DFT results

r²SCAN+U gives trigonal CdF6HgNi [P-31c, no. 163] a per-atom electron population of the occupied F(2p) states of 5.7 and an occupied F 2p band centre relative to the VBM of -2.68 eV. DFT (r2SCAN) predicts that Au2F [C2] has a per-atom electron population of the occupied Au(5d) states of 9.6, an occupied Au 5d band center relative to the Fermi level of -3.41 eV, a per-atom electron population of the occupied F(2p) states of 5.7 and an occupied F 2p band center relative to the Fermi level of -3.67 eV. DFT (r2SCAN) predicts that tetragonal AuCa2Cu3Sn4 [P-4m2, no. 115] has a per-atom electron population of the occupied Sn(5p) states of 3.3 and an occupied Sn 5p band center relative to the Fermi level of -2.92 eV. DFT (r2SCAN) predicts that orthorhombic CrO4Pb has a per-atom electron population of the occupied Pb(6s) states of 1.9, an occupied Pb 6s band centre relative to the VBM of -5.21 eV, a per-atom electron population of the occupied Pb(6p) states of 0.7, an occupied Pb 6p band centre relative to the VBM of -3.51 eV, a per-atom electron population of the occupied Cr(3d) states of 3.9 and an occupied Cr 3d band centre relative to the VBM of -3.98 eV. r²SCAN+rVV10 gives TlGaOS [Pca21] a per-atom electron population of the occupied Tl(6s) states of 1.8, an occupied Tl 6s band centre relative to the VBM of -4.28 eV, a per-atom electron population of the occupied Tl(6p) states of 0.9, an occupied Tl 6p band centre relative to the VBM of -2.76 eV, a per-atom electron population of the occupied Ga(4s) states of 0.7 and an occupied Ga 4s band centre relative to the VBM of -7.65 eV. DFT (r2SCAN) predicts that monoclinic Ac2MgMnS6 [P2_1/c, no. 14] has a per-atom electron population of the occupied Mn(3d) states of 5.3, an occupied Mn 3d band centre relative to the VBM of -3.43 eV, a per-atom electron population of the occupied Ac(6d) states of 1.8, a per-atom electron population of the occupied Ac(5f) states of 0.5, an occupied Ac 5f band centre relative to the VBM of -3.16 eV and a per-atom electron population of the occupied S(3p) states of 4.8. r²SCAN+U gives monoclinic F6Li3Ti [C2/c, no. 15] a per-atom electron population of the occupied Ti(3d) states of 1.9, an occupied Ti 3d band centre relative to the VBM of -3.62 eV, a per-atom electron population of the occupied F(2p) states of 5.7 and an occupied F 2p band centre relative to the VBM of -5.68 eV. DFT (r2SCAN) predicts that Ag2Hg7P8Br6 [C2/m] has a per-atom electron population of the occupied Ag(4d) states of 9.9, an occupied Ag 4d band centre relative to the VBM of -3.19 eV, a per-atom electron population of the occupied Hg(5d) states of 9.9, an occupied Hg 5d band centre relative to the VBM of -6.97 eV, a per-atom electron population of the occupied P(3p) states of 3.6 and a per-atom electron population of the occupied Br(4p) states of 5.7.